Calculated properties

At the r2SCAN+rVV10 level, trigonal Ag4PtSe3 in P3, no. 143 shows a net magnetization of 0.00 Bohr magnetons per atom.

According to r2SCAN+rVV10, hexagonal Mn2Ta9S6 in P-62m, no. 189 has a net magnetization of 0.00 Bohr magnetons per atom.

At the r2SCAN meta-GGA level, tetragonal TmFePt6 in P4/mmm, no. 123 (remark: 4f moments left out) shows a net magnetization of 0.64 Bohr magnetons per atom.

At the r2SCAN+rVV10 level, monoclinic LaNbS4 in C2/c, no. 15 shows a net magnetization of 0.00 Bohr magnetons per atom.

At the HSE06 hybrid DFT level, Fe3ScO6 in C2/c shows a net magnetization of 0.00 Bohr magnetons per atom.

According to r2SCAN+rVV10, monoclinic K3Mn5Al2Ge2O18 in P2_1, no. 4 has a net magnetization of 0.00 Bohr magnetons per atom.

At the r2SCAN+U+rVV10 level, SnV2O5 in C2/c shows a net magnetization of 0.00 Bohr magnetons per atom.

At the r2SCAN meta-GGA level, CsRb2Au3Bi2 in R-3m shows a net magnetization of 0.00 Bohr magnetons per atom.

At the r2SCAN meta-GGA level, triclinic CuZr2MoN4 in P-1, no. 2 shows a net magnetization of 0.00 Bohr magnetons per atom.

At the r2SCAN+rVV10 level, monoclinic BaSnNbN3 in P2_1/c, no. 14 shows a net magnetization of 0.00 Bohr magnetons per atom.

At the r2SCAN meta-GGA level, monoclinic Li3WO4(OH) in Cc, no. 9 shows a net magnetization of 0.00 Bohr magnetons per atom.

According to r2SCAN meta-GGA, hexagonal GdTaN2 in P6_3/mmc, no. 194 (remark: the magnetic order is undecided) has a net magnetization of 1.75 Bohr magnetons per atom.

At the r2SCAN meta-GGA level, tetragonal ordered MnGa0.5Al0.5 in I4/mmm, no. 139 shows a net magnetization of 0.00 Bohr magnetons per atom.

According to r2SCAN meta-GGA, triclinic Al2TaO5 in P-1, no. 2 has a net magnetization of 0.01 Bohr magnetons per atom.

According to r2SCAN meta-GGA, orthorhombic Sr2Sc2Se5 in Cmc2_1, no. 36 has a net magnetization of 0.00 Bohr magnetons per atom.

According to r2SCAN meta-GGA, orthorhombic Co4Sn5 in Pnma, no. 62 has a net magnetization of 0.00 Bohr magnetons per atom.

According to r2SCAN meta-GGA, monoclinic Ba2SrAl2N4 in P2_1/c, no. 14 has a net magnetization of 0.00 Bohr magnetons per atom.

According to r2SCAN+rVV10, tetragonal Mg2SbI in I-42d, no. 122 has a net magnetization of 0.00 Bohr magnetons per atom.

At the r2SCAN meta-GGA level, Ba2SmMgN3 in Pc (remark: 4f moments left out) shows a net magnetization of 0.00 Bohr magnetons per atom.

According to r2SCAN+rVV10, hexagonal MgBeC in P6_3/mmc, no. 194 has a net magnetization of 0.00 Bohr magnetons per atom.

At the r2SCAN+rVV10 level, orthorhombic SnIr2O6 in Pbcn, no. 60 shows a net magnetization of 0.00 Bohr magnetons per atom.

According to r2SCAN meta-GGA, tetragonal CrIr in P4/mmm, no. 123 has a net magnetization of 0.00 Bohr magnetons per atom.

According to r2SCAN meta-GGA, monoclinic ZnAuF3 in P2_1/m, no. 11 has a net magnetization of 0.00 Bohr magnetons per atom.

At the r2SCAN meta-GGA level, tetragonal Fe4Co8Al3P in P4/mmm, no. 123 shows a net magnetization of 1.38 Bohr magnetons per atom.